1. Li3Mg2NbS8Zn2 (P-4), interstitial Cu: SCAN change in total magnetic moment of the cell on adding one Cu atom 1 Bohr magnetons